Crystal; Symmetry; Case; Method; Remark; Conduction-band effective mass [m_0]
MoSTe; -; sheet; PBEsol; doubtful; 0.74
Sn3S4Se2; P-3m1; -0.75% biaxial strain in the (0001) plane; LDA; -; 0.32